| crystal | space group | case | theory | remark | result | experiment |
|---|---|---|---|---|---|---|
| Rb2TiBr4I2 | C2/m | (110) surface, 12.4 Å film | PBEsol | - | γ_surf 0.06 J m⁻² | - |
| Al5CuY3 | - | (10-10) surface slab, ca. 12 Å thick, in the ordered crystal's own setting | optB86b-vdW+U+SOC | - | work function 3.54 eV | - |
| rhombohedral O6PtSr3Zn | R-3c | Rh_Pt center, sublattice concentration 1/4 | r²SCAN | doubtful | substitution energy -0.11 eV | - |
| Zr3Ti2S10 | C2/m | - | MS1 | - | hole eff. mass (directional harmonic avg.) 0.727 m_e | - |
| Nb6VAl | Pm-3 | Hf substituting for V, 1 in 4 | r²SCAN | - | substitution energy 0.22 eV | - |
| tetragonal In2ScZr9 | P4/mmm | Cd_In center, sublattice concentration 1/8 | r2SCAN+SOC | - | density of states within about 0.4 eV of the Fermi energy 1.036 states/eV per atom | - |
| monoclinic Ba3Ga2Si4(110) | C2/m | 7.9 Å thick | SOGGA | - | calculated electronic band gap 0.00 eV | - |
| Ru3Pd4 | C2/m | - | HSE06 | - | density of states within about 0.4 eV of the Fermi energy 0.868 states/eV per atom | - |
| orthorhombic PtRb2Te2 | Immm | - | PET-OMat-S (machine-learned potential) | - | atomic volume 36.4 Å³ per atom | - |
| tetragonal AlPd3Si4Sr2 | P-4m2 | - | r²SCAN | - | density of states within about 0.4 eV of the Fermi energy 0.352 states/eV per atom | - |
| trigonal BaCaGa2Zn2 | P-3m1 | Tl_Ga center, sublattice concentration 1/8 | LDA | doubtful: it includes the strain energy of another functional's geometry | substitution energy 0.26 eV | - |
| monoclinic Ga2Ru8Ta5Zr | P2/m | - | HSE06 | - | density of states within about 0.4 eV of the Fermi energy 0.508 states/eV per atom | - |
| Sn2Si3C2Ge3 | C2 | Fe substituting for Sn, 1 in 6 | PBEsol | - | substitution energy 0.60 eV | - |
| tetragonal NbO4Y | I4_1/a | - | GW (G₀W₀@r2SCAN) | - | calculated widest DOS gap near the Fermi level EF 5.887 eV; calculated HOMO-LUMO gap 5.887 eV | NbO4Y (C2/c): optical gap = 4.3 eV (luminescence excitation spectrum) |
| Zr2BiAs | P63/mmc | Pb substituting for Bi, 1 in 8 | r²SCAN | - | substitution energy 0.65 eV | - |
| cubic Au7Ca | Fm-3m | Ca_Au⁰ center (next to 10 Au and 2 Ca), supercell of 32 atoms | r²SCAN | - | average outward relaxation of the first-neighbor shell around the defect 0.038 angstrom; maximum change in position of a host atom 0.163 angstrom | - |